Calculated properties

DFT-r2SCAN run on RuSnTe (space group P21/c) finished: shortest Sn–Ru bond length = 2.63 Å, shortest Ru–Te bond length = 2.64 Å